Simulation summary

1. intermetallic Y$_{3}$CuGa$_{3}$ (C2/m): r2SCAN meta-GGA ρλ figure of merit along the worst transport axis 55.1 ×10⁻¹⁶ Ω m²
2. intermetallic Sc$_{2}$MgAu (P4/mmm): r2SCAN meta-GGA imaginary part of the interband dielectric function at 0.5 eV 48, imaginary part of the interband dielectric function at 0.75 eV 28, imaginary part of the interband dielectric function at 1 eV 22, imaginary part of the interband dielectric function at 1.25 eV 20, imaginary part of the interband dielectric function at 1.5 eV 19, imaginary part of the interband dielectric function at 2 eV 13
3. Ni$_{3}$Mn$_{2}$WP$_{6}$O$_{24}$ (P1): r2SCAN+U net μ$_{spin}$ (SOC) 14.00 μB per formula unit
4. ytterbium vanadium oxide Yb$_{2}$V$_{2}$O$_{7}$ (Fd-3m): r2SCAN+U 5d orbital population per Yb atom (occupied states) 1.1, centroid of the occupied Yb 5d PDOS (E$_{F}$ = 0) -4.40 eV, 4f orbital population per Yb atom (occupied states) 13.1, centroid of the occupied Yb 4f PDOS (E$_{F}$ = 0) -2.09 eV, 3d orbital population per V atom (occupied states) 2.9, centroid of the occupied V 3d PDOS (E$_{F}$ = 0) -3.58 eV